First-principles data

Within rev-vdW-DF2, outward diffusion of O at the Al-terminated θ-CuAl2(001) surface (the most weakly bound atom of an adsorbed layer of 5.5 O atoms/nm² (4 per cell), with the others left on the surface, from its most stable site 2.15 to 5 Å deep to that up to 2.15 Å deep) (remark: not checked against measurements; not the effective barrier, as the route passes a lower minimum that would trap the atom) is found to have an ETS − EIS without zero-point energy of 1.22 eV.
B diffusion toward the bulk at the Sc-terminated ScSi(010) surface (axes c < a < b, 1.7 B atoms/nm², from its most stable site up to 2.15 Å deep to that 2.15 to 4.3 Å deep) was studied in rev-vdW-DF2 (remark: not checked against measurements; run without spin, though it may be magnetic; metastable, as a structure with a displaced host atom lies over 1 eV lower; the saddle leads to a state with a displaced host atom; not the effective barrier, as the route passes a lower minimum that would trap the atom), where its ETS − EIS without zero-point energy equals 0.81 eV.
Within rev-vdW-DF2, outward diffusion of S at the Al-terminated Al3Ti(110) surface (1.4 S atoms/nm², from its most stable site 2.15 to 5 Å deep to that on the surface) (remark: not checked against measurements; metastable, as a structure with a displaced host atom lies over 1 eV lower; the saddle leads to a state with a displaced host atom; not the effective barrier, as the route passes a lower minimum that would trap the atom) is found to have an ETS − EIS without zero-point energy of 0.95 eV.
Within RPBE on rescaled rev-vdW-DF2 geometries, inward diffusion of F at the stepped Rh(211) surface (the most weakly bound atom of an adsorbed layer of 5.6 F atoms/nm² (4 per cell), with the others left on the surface, from its most stable site up to 2.15 Å deep to that 2.15 to 4.3 Å deep) (remark: not checked against measurements; metastable, as a structure with a displaced host atom lies lower; the saddle leads to a state with a displaced host atom; not the effective barrier, as the route passes a lower minimum that would trap the atom) is found to have an ETS − EIS without zero-point energy of 0.49 eV.
Within BEEF-vdW on rescaled rev-vdW-DF2 geometries, outward diffusion of H at the Si-terminated Mo3Si(110) surface (1.5 H atoms/nm², from its most stable site 2.15 to 4.3 Å deep to that up to 2.15 Å deep) (remark: not checked against measurements; not the effective barrier, as the route passes a lower minimum that would trap the atom) is found to have an ETS − EIS without zero-point energy of 0.39 eV.
outward diffusion of S at the Mo(111) surface (1.9 S atoms/nm², from its most stable site 2.15 to 4.3 Å deep to that on the surface) was studied in r2SCAN+rVV10 on rescaled rev-vdW-DF2 geometries (remark: not checked against measurements; metastable, as a structure with a displaced host atom lies over 1 eV lower; the saddle leads to a state with a displaced host atom; not the effective barrier, as the route passes a lower minimum that would trap the atom), where its ETS − EIS without zero-point energy equals 0.69 eV.